[PBEsol] TiMg7H16 [Fm-3m], neutral Mg-site vacancy (site 2 of 2), pure-element reservoirs, 24-atom supercell: E_f = 2.00 eV
[PBEsol] BaLa3Ag4 [P4/mmm], neutral Ag vacancy, 32-atom cell, from the pure elements: E_f = 0.99 eV
[r2SCAN] HfCaLi2F8 [I-4], neutral Hf interstitial, pure-element reservoirs, 24-atom supercell: E_f = 5.51 eV
[LDA] Ga2Au3Y [P-1], neutral Y-on-Au antisite (next to 3 Au, 5 Ga and 2 Y), pure-element reservoirs, 24-atom supercell (remark: doubtful: it includes the strain energy of another functional's geometry): E_f = -0.20 eV
[PBEsol] Ir4NiCuGa2 [P4/mmm], neutral Cu vacancy, 32-atom cell, from the pure elements: E_f = 1.01 eV
[r2SCAN] Zn4RhSc [F-43m], neutral B interstitial, pure-element reservoirs, 24-atom supercell: E_f = 2.84 eV
[vdW-DF3-opt1] Ga2In2P3As [P1], neutral Ga-on-In antisite (site 1 of 4), pure-element reservoirs, 32-atom supercell (remark: doubtful: it includes the strain energy of another functional's geometry): E_f = -0.35 eV
[r2SCAN+SOC] MoNb3S7Se [R3m], neutral Se interstitial, pure-element reservoirs, 36-atom supercell (remark: doubtful: it includes the strain energy of another functional's geometry): E_f = 2.26 eV
[PBEsol] ZrSc5P6 [C2/m], neutral Zr-on-Sc antisite (site 2 of 3), pure-element reservoirs, 36-atom supercell: E_f = 0.08 eV
[PET-OMat-S (machine-learned potential)] Pt4YCa3 [I4/mmm], neutral Y-on-Ca antisite (8-fold site), pure-element reservoirs, 32-atom supercell: E_f = -1.04 eV
[r2SCAN] Cu2MnSbS4 [I-42m], neutral Mn vacancy, 32-atom cell, from the pure elements: E_f = 2.00 eV
[r2SCAN] AuCs2As [Cmcm], neutral As-site vacancy, pure-element reservoirs, 32-atom supercell: E_f = 3.03 eV
[r2SCAN-L] PdAl6Ge2 [P31m], neutral Ge vacancy, 27-atom cell, from the pure elements (remark: doubtful: it includes the strain energy of another functional's geometry): E_f = 0.26 eV
[PBEsol] Mn2Fe3Ni3 [P4mm], neutral Ni vacancy (next to 4 Fe, 4 Mn and 4 Ni), 32-atom cell, from the pure elements (remark: doubtful): E_f = 2.13 eV
[r2SCAN+SOC] La3YGa4 [P4/mmm], neutral Y vacancy, 32-atom cell, from the pure elements (remark: doubtful: it includes the strain energy of another functional's geometry): E_f = 2.36 eV
[r2SCAN+SOC] Au4KFrP2 [I-4m2], neutral P interstitial, pure-element reservoirs, 32-atom supercell (remark: doubtful: it includes the strain energy of another functional's geometry): E_f = 1.87 eV
[MS1] Na2PdH4 [I4/mmm], neutral O interstitial, 28-atom cell, from the pure elements (remark: doubtful: it includes the strain energy of another functional's geometry): E_f = -2.42 eV
[r2SCAN+rVV10] GeSi4O10 [F222], neutral Ge-on-Si antisite, pure-element reservoirs, 30-atom supercell (remark: doubtful: it includes the strain energy of another functional's geometry): E_f = 3.92 eV
[PBEsol] WGaInO6 [P-421m], neutral W-site vacancy, pure-element reservoirs, 36-atom supercell: E_f = 17.92 eV
[HSE06] LaMg4Ca3 [P4/mmm], neutral La-on-Mg antisite (next to 4 Ca and 4 La), pure-element reservoirs, 32-atom supercell (remark: doubtful: it includes the strain energy of another functional's geometry): E_f = 0.53 eV
[HSE06] MoSc2MgO6 [R3], neutral Mo-site vacancy, pure-element reservoirs, 40-atom supercell (remark: doubtful: it includes the strain energy of another functional's geometry): E_f = 2.71 eV
[HSE06] AuCuF5 [C2/c], neutral F-site vacancy (next to 1 Au), pure-element reservoirs, 28-atom supercell (remark: doubtful: it includes the strain energy of another functional's geometry): E_f = 2.03 eV
[PBEsol] Ta4CN [C2/m], neutral Ta-site vacancy (next to 2 C and 1 N), pure-element reservoirs, 36-atom supercell: E_f = 4.06 eV
[r2SCAN] GaZn3Sr4 [Pmm2], neutral Sr-site vacancy (next to 4 Ga and 3 Zn), pure-element reservoirs, 32-atom supercell: E_f = 1.88 eV